Simulation summary

B3LYP run on ordered Ge0.75Si0.25 [P3m1] finished: calculated direct band gap = 1.250 eV
HSE06@PBE run on SnBiInTe4, two-dimensional (2D) nanosheet, +0.75% biaxial strain in its plane (remark: doubtful) finished: E_vac − E_VBM = 5.1 eV